## FeCo2 (P-6m2), (11-20) surface, 4.9 Å film
DFT-PBEsol results
net spin moment: 2.07 μB per atom

## Cu2Sb-type manganese aluminum germanide, (100) facet, 3.9 Å thin film
DFT-PBE results
net spin moment: 1.13 μB per atom